r²SCAN gives the barium nickel phosphide BaNi4P2 [R-3m, #166] a unscreened plasma energy of free electrons of 4.18 eV, a least unscreened plasma energy over polarisations of 2.64 eV, a lowest plasmon of 13.04 eV, a plasmonic quality −ε1/ε2 at 633 nm of 0.25, a sunlight absorbed by an opaque piece of 44 % and a daylight through a 10 nm film of 41 %.
r²SCAN predicts that the chromium phosphide CrP [P-6m2, #187] has a unscreened plasma energy of free electrons of 4.38 eV, a least unscreened plasma energy over polarisations of 4.25 eV, a lowest plasmon of 9.68 eV, a sunlight absorbed by an opaque piece of 52 %, a daylight through a 10 nm film of 20 % and a width of hyperbolic range of 0.00 eV.
r²SCAN predicts that Zr2RuCu intermetallic [P4/mmm, #123] has a unscreened plasma energy of free electrons of 5.08 eV, a least unscreened plasma energy over polarisations of 4.84 eV, a lowest plasmon of 13.57 eV, a plasmonic quality −ε1/ε2 at 633 nm of 0.02, a sunlight absorbed by an opaque piece of 42 % and a daylight through a 10 nm film of 24 %.
r²SCAN gives BaBiO3 [C2/m] a unscreened plasma energy of free electrons of 2.31 eV, a least unscreened plasma energy over polarisations of 0.17 eV, a lowest plasmon of 1.49 eV, an interband onset of 0.66 eV, a width of clear window above plasmon of 0.00 eV and a sunlight absorbed by an opaque piece of 74 %.
r²SCAN gives the cerium iridium silicide CeIrSi [P213, #198] a unscreened plasma energy of free electrons of 1.80 eV, a least unscreened plasma energy over polarisations of 1.66 eV, a lowest plasmon of 14.75 eV, a sunlight absorbed by an opaque piece of 47 %, a daylight through a 10 nm film of 23 % and a mean interband ε2 from 800 to 2500 nm of 30.
r²SCAN predicts that Au2In2Bi intermetallic [Cmc21, #36] has a unscreened plasma energy of free electrons of 4.94 eV, a least unscreened plasma energy over polarisations of 4.28 eV, a lowest plasmon of 11.02 eV, a plasmonic quality −ε1/ε2 at 633 nm of 0.93, a sunlight absorbed by an opaque piece of 22 % and a daylight through a 10 nm film of 15 %.
r²SCAN gives Y2IrAgAl4 intermetallic [Amm2, #38] a unscreened plasma energy of free electrons of 3.62 eV, a least unscreened plasma energy over polarisations of 2.43 eV, a lowest plasmon of 14.54 eV, a plasmonic quality −ε1/ε2 at 633 nm of 0.11, a sunlight absorbed by an opaque piece of 45 % and a daylight through a 10 nm film of 26 %.
r²SCAN predicts that the yttrium zirconium germanide YZrGe [P4/nmm, #129] has a unscreened plasma energy of free electrons of 2.91 eV, a least unscreened plasma energy over polarisations of 1.83 eV, a lowest plasmon of 15.37 eV, a sunlight absorbed by an opaque piece of 51 %, a daylight through a 10 nm film of 24 % and a width of hyperbolic range of 0.00 eV.
r²SCAN gives YCuZn [P-62m] a unscreened plasma energy of free electrons of 4.43 eV, a least unscreened plasma energy over polarisations of 3.71 eV, a lowest plasmon of 13.06 eV, a plasmonic quality −ε1/ε2 at 633 nm of 0.01, a sunlight absorbed by an opaque piece of 37 % and a daylight through a 10 nm film of 28 %.
r²SCAN gives MnRh4Ga5 intermetallic [P4/mmm, #123] a unscreened plasma energy of free electrons of 3.95 eV, a least unscreened plasma energy over polarisations of 3.82 eV, a lowest plasmon of 19.19 eV, a sunlight absorbed by an opaque piece of 45 %, a daylight through a 10 nm film of 29 % and a width of hyperbolic range of 0.00 eV.
r²SCAN predicts that SrCaPd5Ge2 [P4/mmm] has a unscreened plasma energy of free electrons of 4.38 eV, a lowest plasmon of 11.00 eV, a plasmonic quality −ε1/ε2 at 633 nm of 0.28, a sunlight absorbed by an opaque piece of 39 %, a daylight through a 10 nm film of 30 % and a width of hyperbolic range of 0.00 eV.
r²SCAN predicts that Y2RhAu intermetallic [P4/mmm, #123] has a unscreened plasma energy of free electrons of 6.23 eV, a least unscreened plasma energy over polarisations of 6.16 eV, a lowest plasmon of 11.10 eV, a plasmonic quality −ε1/ε2 at 633 nm of 0.53, a sunlight absorbed by an opaque piece of 39 % and a daylight through a 10 nm film of 45 %.
r²SCAN predicts that the indium niobium sulfide InNb2S4 [Imm2, #44] has a unscreened plasma energy of free electrons of 2.26 eV, a least unscreened plasma energy over polarisations of 0.31 eV, a lowest plasmon of 8.64 eV, a sunlight absorbed by an opaque piece of 67 %, a daylight through a 10 nm film of 44 % and a width of hyperbolic range of 0.26 eV.
r²SCAN gives Sr2Cu3Zn5 intermetallic [P-4m2, #115] a unscreened plasma energy of free electrons of 5.30 eV, a least unscreened plasma energy over polarisations of 4.20 eV, a lowest plasmon of 10.80 eV, a plasmonic quality −ε1/ε2 at 633 nm of 1.5, a sunlight absorbed by an opaque piece of 24 % and a daylight through a 10 nm film of 35 %.
r²SCAN gives HfZrBiP [P63mc] a unscreened plasma energy of free electrons of 2.47 eV, a least unscreened plasma energy over polarisations of 2.34 eV, a lowest plasmon of 18.27 eV, a sunlight absorbed by an opaque piece of 48 %, a daylight through a 10 nm film of 27 % and a width of hyperbolic range of 0.00 eV.
r²SCAN+rVV10 predicts that Pa6P2Te3S [C2/m, #12] has a unscreened plasma energy of free electrons of 2.78 eV, a least unscreened plasma energy over polarisations of 2.16 eV, a lowest plasmon of 17.17 eV, a sunlight absorbed by an opaque piece of 52 %, a daylight through a 10 nm film of 47 % and a width of hyperbolic range of 0.00 eV.